Within PBEsol, TiNbMoSi6 [P2] (+2.25% biaxial strain in the (001) plane, other dimensions held) is found to have a DOS within ~0.2 eV of EF of 0.345 states/eV per atom, an energy difference ΔE with respect to the unstrained lattice of 19.83 meV per atom and an average in-plane stress (σxx + σyy)/2 (tensile > 0) of 9.941 GPa.
orthorhombic Mg4Pd [Ccce] was studied in r2SCAN, where its DOS within ~0.2 eV of EF equals 0.374 states/eV per atom.
orthorhombic GeSiCSn [Pmm2] (at 4.5 GPa) was studied in MS2, where its DOS within ~0.2 eV of EF equals 0.232 states/eV per atom and its average Fermi velocity equals 9.046 10⁵ m/s.
monoclinic Ni3PdSi4 [Pm] (under biaxial strain of +2% in the (100) plane) was studied in PBEsol, where its DOS within ~0.2 eV of EF equals 0.336 states/eV per atom.
Co3InN [Pm-3m] (+2% uniaxial strain along [111]) was studied in RPBE, where its DOS within ~0.2 eV of EF equals 0.560 states/eV per atom, its spin polarization around the Fermi energy equals -48.05 %, its largest local spin magnetic moment μ_spin equals 1.016 μB, its energy difference ΔE with respect to the unstrained lattice equals 3.122 meV per atom and its applied uniaxial stress (σ > 0 for tension) equals 4.378 GPa.
Within PW91, B2 ScRu [Pm-3m] (+1.5% biaxial strain in the (001) plane) is found to have a DOS within ~0.2 eV of EF of 0.962 states/eV per atom and an average Fermi velocity of 4.946 10⁵ m/s.
tetragonal Ru2BiKO6 [P4/mmm] was studied in PBE, where its DOS within ~0.2 eV of EF equals 0.523 states/eV per atom.
rhombohedral NiLiOS [R3m] (at 8 GPa) was studied in PBE, where its DOS within ~0.2 eV of EF equals 0.561 states/eV per atom and its average Fermi velocity equals 2.807 10⁵ m/s.